When Hf2CAs [P63/mmc] ((0001)-plane biaxial strain: -1%) is calculated with HISS, the cell volume per atom is 15.5 Å^3/atom.